RPBE//r2SCAN+rVV10 predicts that hydroxylated m-HfO2(001) [7.6 bridging OH nm⁻², 1.9 OH nm⁻² → Br] (1.05 nm² supercell) has a vacuum level offset between the modified and unmodified surfaces (modified minus unmodified), referenced to the bulk-like region of the slab of 0.44 eV.
rev-vdW-DF2//r2SCAN+rVV10 predicts that pristine p(2×2)-reconstructed Si0.5Ge0.5(100) slab with tilted dimers after O adsorption at 0.8 per nm² (1.23 nm² supercell) (remark: a rebuilt layer, which a real surface needn't reach; one random arrangement of the alloy; r2SCAN+rVV10 missed its lab check on level shifts) has a vacuum level offset between the modified and unmodified surfaces (modified minus unmodified), referenced to the bulk-like region of the slab of 0.01 eV.
rev-vdW-DF2//r2SCAN+rVV10 predicts that Ge(100)-(2×1):Cl (one Cl on each dimer atom) with 1.6 Cl per nm² replaced by F (1.28 nm² supercell) (remark: r2SCAN+rVV10 missed its lab check on level shifts) has a vacuum level offset between the modified and unmodified surfaces (modified minus unmodified), referenced to the bulk-like region of the slab of 0.14 eV.
rev-vdW-DF2//r2SCAN+rVV10 predicts that Cl-for-H exchanged 4H-SiC(0001) (1.0 per nm²) starting from one H on every top Si (0.98 nm² supercell) (remark: on the hexagonally stacked one of this polytype's two terraces; r2SCAN+rVV10 missed its lab check on level shifts) has a vacuum level offset between the modified and unmodified surfaces (modified minus unmodified), referenced to the bulk-like region of the slab of 0.15 eV.
rev-vdW-DF2//r2SCAN+rVV10 predicts that anatase TiO2(001) with 0.8 HBr per nm² adsorbed on the clean surface (1.28 nm² supercell) (remark: a rebuilt layer, which a real surface needn't reach; the starting surface has a lower form) has a vacuum level offset between the modified and unmodified surfaces (modified minus unmodified), referenced to the bulk-like region of the slab of 0.52 eV.
HSE06//r2SCAN+rVV10 predicts that a rearranged form of bare β-Si3N4(0001), after adsorbing 12.0 H per nm² (1.50 nm² cell) (remark: a rebuilt layer, which a real surface needn't reach) has a vacuum level offset between the modified and unmodified surfaces (modified minus unmodified), referenced to the bulk-like region of the slab of -1.44 eV.
r2SCAN+rVV10 predicts that (001) surface of hydroxylated monoclinic ZrO2, 7.5 bridging OH groups per nm², following adsorption of 5.6 HF per nm² (1.07 nm² supercell) (remark: a lower structure may exist; a rebuilt layer, which a real surface needn't reach) has a vacuum level offset between the modified and unmodified surfaces (modified minus unmodified), referenced to the bulk-like region of the slab of -0.16 eV.
RPBE//r2SCAN+rVV10 predicts that initially bare MgO(100) after replacing 5.7 O per nm² with S (1.41 nm² supercell) (remark: a rebuilt layer, which a real surface needn't reach) has a vacuum level offset between the modified and unmodified surfaces (modified minus unmodified), referenced to the bulk-like region of the slab of 2.00 eV.
HSE06//r2SCAN+rVV10 predicts that initially bare tetragonal SrTiO3(001), SrO-ended, after replacing 14.9 O per nm² by S (1.21 nm² supercell) (remark: a rebuilt layer, which a real surface needn't reach; the slab may be too thin) has a vacuum level offset between the modified and unmodified surfaces (modified minus unmodified), referenced to the bulk-like region of the slab of 2.81 eV.
r2SCAN+rVV10 gives Si(111) slab with Br surface coverage of 2.6 atoms per square nanometre, built from the bare (2×2) surface with adatoms and rest atoms (1.53 nm² supercell) (remark: this method missed its lab check on level shifts) a vacuum level offset between the modified and unmodified surfaces (modified minus unmodified), referenced to the bulk-like region of the slab of 0.29 eV.
RPBE//r2SCAN+rVV10 predicts that Br adsorbed on clean InP(110), coverage 1.4 nm⁻² (1.47 nm² supercell) (remark: r2SCAN+rVV10 missed its lab check on level shifts) has a vacuum level offset between the modified and unmodified surfaces (modified minus unmodified), referenced to the bulk-like region of the slab of 0.38 eV.
rev-vdW-DF2//r2SCAN+rVV10 predicts that Br adsorbed on clean GaAs(110), coverage 5.9 nm⁻² (1.35 nm² supercell) (remark: a rebuilt layer, which a real surface needn't reach; r2SCAN+rVV10 missed its lab check on level shifts) has a vacuum level offset between the modified and unmodified surfaces (modified minus unmodified), referenced to the bulk-like region of the slab of 1.09 eV.